Computed values

Within PBEsol, Ba2N2H (#15) is found to have a bulk modulus of 34 GPa.

Within HSE12+SOC, BaSrAuZn intermetallic (#160) is found to have a V/N of 38.1 Å³/atom.

Within PBEsol, InGaAlAs3 (C2221) (remark: doubtful: two programs disagree under PBEsol) is found to have a mean clamped-ion dielectric constant of 12.73 and a directionally averaged long-wavelength refractive index of 3.569.

Within WC, NaLaIn2I6 (R3) (remark: doubtful: it includes the strain energy of another functional's geometry) is found to have a formation enthalpy of -1.16 eV atom⁻¹.

Within RPA@r²SCAN, AgCuGa2O4 (P-6m2) is found to have a formation enthalpy of -1.50 eV atom⁻¹.

Within HSE06, Zr2AgCu intermetallic (#99) is found to have a density of states within about 0.2 eV of the Fermi energy of 0.475 states/eV per atom, a mean magnitude of the group velocity on the Fermi surface of 5.475 10⁵ m/s, a Voigt–Reuss–Hill shear modulus of 52.45 GPa, an aggregate Young's modulus Y (VRH) of 136.4 GPa, an elastic stiffness c11 of 165.2 GPa and an elastic stiffness c12 of 78.74 GPa.

Within HSEsol, Hf2GaC (hafnium gallium carbide) (#194) is found to have a V/N of 16.0 Å³/atom.

Within r²SCAN, Sc6N3SO2 (C2/m) is found to have a V/N of 12.3 Å³/atom.

PdMn8 intermetallic (#139) (using the PdNi8 cell parameters) was studied in optB88-vdW, where its density of states within about 0.2 eV of the Fermi energy equals 1.319 states/eV per atom.

ordered Ga0.75Al0.25Sb0.5P0.5 (#35) was studied in PBEsol, where its formation enthalpy equals -0.21 eV atom⁻¹.

RbHg2InSe4 (I222) (on the lattice of CsHg2InSe4) was studied in RS-DDH, where its theoretical lowest direct bandgap equals 2.838 eV.

Within PET-MAD-S 1.6 (machine-learned potential), Mg2GeSe4 (#227) (at a pressure of 3 GPa) (remark: without LO-TO splitting) is found to have an ω_max(Γ) of 341 cm-1.

Within PET-OMat-S (machine-learned potential), CuRhS2 (copper rhodium sulfide) (#164) is found to have a V/N of 15.3 Å³/atom.

K2PdS2 (Cmc21) was studied in HSE06, where its theoretical lowest direct bandgap equals 2.724 eV and its orientationally averaged effective hole mass (harmonic average) equals 1.505 m₀.

Within HISS, SrCa2LaIr intermetallic (#123) is found to have a V/N of 37.6 Å³/atom.

RbAlBr3Cl3 (P1) was studied in PBEsol, where its mean clamped-ion dielectric constant equals 2.834 and its directionally averaged long-wavelength refractive index equals 1.683.